First-principles data

Hf4Mo2GaC5 in P6_3/mmc, hexagonal / r²SCAN / computed band gap: 0.0 eV
NaB7C2 in P4/mmm / HSE / computed band gap: 0.9 eV